Simulation summary

With the study of doping limits (r²SCAN+rVV10, against HSE06's band edges), we obtain for RaSe2S in P-421m a p-type pinning energy relative to the VBM of -0.21 eV.

With the study of doping limits (r²SCAN+rVV10, against HSE06's band edges), we obtain for Rb2Se2S in Cmc21 a p-type pinning energy relative to the VBM of -0.30 eV.

With the study of doping limits (r²SCAN+rVV10, against HSE06's band edges), we obtain for CdBe4Te5 in I-4 a p-type pinning energy relative to the VBM of -0.71 eV and an upper limit of the Fermi level under n-type doping, measured down from the CBM of 0.896 eV.

With the study of doping limits (r²SCAN, against HSE06's band edges), we obtain for delafossite copper indium oxide a p-type pinning energy relative to the VBM of -0.41 eV.

Calculations on CaHo2Te2Se2 in P2/m with the study of doping limits (r²SCAN+rVV10, against HSE06's band edges) yield a p-type pinning energy relative to the VBM of 0.13 eV and an upper limit of the Fermi level under n-type doping, measured down from the CBM of -0.35 eV.

With the study of doping limits (r²SCAN, against HSE06's band edges), we obtain for LaAs2P3 in P21/m a p-type pinning energy relative to the VBM of -0.46 eV.

With the study of doping limits (r²SCAN+rVV10, against HSE06's band edges), we obtain for CdZn4S5 in I-4 a p-type pinning energy relative to the VBM of -0.28 eV and an upper limit of the Fermi level under n-type doping, measured down from the CBM of 0.07 eV.

With the study of doping limits (r²SCAN+rVV10, against HSE06's band edges), we obtain for KSmTe2 in R-3m a p-type pinning energy relative to the VBM of -0.16 eV, an upper limit of the Fermi level under n-type doping, measured down from the CBM of -0.62 eV and a lesser of the p-type doping limit above EV and the n-type doping limit below EC of -0.62 eV.

Calculations on In5SnSb3Te in C2221 with the study of doping limits (r²SCAN+rVV10, against HSE06's band edges) yield a p-type pinning energy relative to the VBM of 0.27 eV and an upper limit of the Fermi level under n-type doping, measured down from the CBM of -0.15 eV.

Calculations on Mg4CdSe5 in Cmc21 with the study of doping limits (r²SCAN+rVV10, against HSE06's band edges) yield a p-type pinning energy relative to the VBM of 0.23 eV, an upper limit of the Fermi level under n-type doping, measured down from the CBM of -0.11 eV and a lesser of the p-type doping limit above EV and the n-type doping limit below EC of -0.11 eV.

Calculations on Bi3SbTe6 in R3m with the study of doping limits (r²SCAN+rVV10, against HSE06's band edges) yield a p-type pinning energy relative to the VBM of -0.18 eV and an upper limit of the Fermi level under n-type doping, measured down from the CBM of 0.062 eV.

With the study of doping limits (r²SCAN, against HSE06's band edges), we obtain for Li2HgSiO4 in Pmn21 a p-type pinning energy relative to the VBM of 0.64 eV and an upper limit of the Fermi level under n-type doping, measured down from the CBM of 0.58 eV.